Computed values

Co2BaGe (space group P6_3/mmc) (at 1.5 GPa) was studied in DFT-LDA (remark: doubtful), where its volume equals 19.0 Å^3/atom.

Zr3Se (space group Cmcm) (on the lattice of Ti3Se) was studied in HISS, where its density of states within about 0.2 eV of the Fermi energy equals 0.357 states/eV per atom.

Within r²SCAN-L, InCuAg2S4 (space group I-42m) (+0.8% biaxial strain in the (001) plane) (remark: doubtful: the average over energy may be far from the value at the Fermi level itself, and can even change the other way) is found to have a density of states within about 0.2 eV of the Fermi energy of 0.741 states/eV per atom.

AuIrBa2 (space group R3m) (+1.2% biaxial strain in the (0001) plane) was studied in DFT (PBEsol) (remark: doubtful: the average over energy may be far from the value at the Fermi level itself, and can even change the other way), where its density of states within about 0.2 eV of the Fermi energy equals 0.666 states/eV per atom.